Calculated properties

DFT-HSE06 run on tetragonal Al2AsGaP2 (I-4m2, No. 119), +1.5% uniaxial strain parallel to [110] finished: theoretical band-gap energy = 2.2 eV
DFT-HSE06 run on tetragonal LiNiP (P4/nmm, No. 129), keeping the RhNiP lattice finished: theoretical band-gap energy = 0.0 eV
GFN1-xTB (tight binding) run on hexagonal B6NP5 (P-62m, No. 189) finished: theoretical band-gap energy = 0.5 eV
LAK run on cubic perovskite BaFeO3, +2.4% equibiaxial strain in (111) finished: theoretical band-gap energy = 0.0 eV
GW (G0W0 from r2SCAN) run on orthorhombic BrF4I3Rb4 (Amm2, No. 38) finished: theoretical band-gap energy = 4.6 eV
DFT-HSE06 run on SrAgCuZn (R3m) finished: theoretical band-gap energy = 0.0 eV
WC run on tetragonal Au2Ca5O8 (I4/mmm, No. 139) finished: theoretical band-gap energy = 1.1 eV
DFT-r2SCAN run on tetragonal CaCoMnP2 (I-4m2, No. 119) finished: theoretical band-gap energy = 0.0 eV
DFT-HSE06 run on NiWB2 (Pm) finished: theoretical band-gap energy = 0.0 eV
HISS run on monoclinic Al2Ti (P2_1/m, No. 11), keeping the NiAl2 lattice finished: theoretical band-gap energy = 0.0 eV
DFT-HSE06 run on cubic GaIrLi2 (F-43m, No. 216) finished: theoretical band-gap energy = 0.0 eV
B3LYP run on monoclinic Br2GaI (C2/m, No. 12), pressure: 2 GPa finished: theoretical band-gap energy = 4.0 eV
revPBE0 run on monoclinic aluminium niobate (C2/m, No. 12), +1% equibiaxial strain in (001) finished: theoretical band-gap energy = 5.9 eV
DFT (LDA) run on monoclinic AlF2H (C2/c, No. 15) finished: theoretical band-gap energy = 5.6 eV
DFT-r2SCAN run on tetragonal AsGaIn2P2 (I-4m2, No. 119) finished: theoretical band-gap energy = 0.8 eV
DFT-PBEsol run on full-Heusler LiRh2Si finished: theoretical band-gap energy = 0.0 eV
RS-DDH run on Pb2Ge2STe3 (R3m), +3.6% biaxial strain in the (0001) plane, other dimensions held finished: theoretical band-gap energy = 1.2 eV
r2SCAN+SOC run on tetragonal CuLi4 (I4/mmm, No. 139) finished: theoretical band-gap energy = 0.0 eV
DFT-PBEsol run on tetragonal Cl4K2Se (I4/mmm, No. 139) finished: theoretical band-gap energy = 2.1 eV
DFT-PBEsol run on orthorhombic As2Ga5PSb2 (Imm2, No. 44) (remark: doubtful: the gap is so narrow that the bands may be crossed or inverted) finished: theoretical band-gap energy = 0.1 eV
DFT-HSE06 run on rhombohedral AlGaNP (R3m, No. 160), +0.5% equibiaxial strain in (0001) finished: theoretical band-gap energy = 0.0 eV
DD-RSH-CAM run on monoclinic F8Sn2Zr (C2/m, No. 12), +1.2% equibiaxial strain in (001) finished: theoretical band-gap energy = 6.9 eV
SCAN+rVV10 run on orthorhombic BrH2I3Tl2 (Fmm2, No. 42) finished: theoretical band-gap energy = 2.0 eV
DFT-r2SCAN run on alpha-gallia finished: theoretical band-gap energy = 3.6 eV; vs observed: band gap = 5.1 eV (α, corundum)
B3LYP run on tetragonal LiNaO4Te (I-4, No. 82), under uniaxial strain of +2.4% in the [110] direction, other dimensions fixed finished: theoretical band-gap energy = 4.9 eV
HSE12s run on rhombohedral BaCuGa2 (R-3m, No. 166) finished: theoretical band-gap energy = 0.0 eV
DFT-HSE06 run on trigonal CaCu2Pb2Sc (P-3m1, No. 164), +1.5% equibiaxial strain in (0001), other strain components zero finished: theoretical band-gap energy = 0.0 eV
r2SCAN+SOC run on TiNb5W2Al4 (I4mm), +1.2% shear strain between [110] and [001] finished: theoretical band-gap energy = 0.0 eV
DFT-r2SCAN run on Ti3WRu4 (Pmmm) finished: theoretical band-gap energy = 0.0 eV
HISS run on monoclinic RuTaW2 (C2/m, No. 12) finished: theoretical band-gap energy = 0.0 eV
DFT-HSE06 run on tetragonal Ag2AsNi2P (P4mm, No. 99), keeping the Rh2Ni2AsP lattice finished: theoretical band-gap energy = 0.0 eV
BEEF-vdW run on tetragonal AsGa2InP2 (I-4m2, No. 119), +3.6% equibiaxial strain in (001), other strain components zero finished: theoretical band-gap energy = 0.0 eV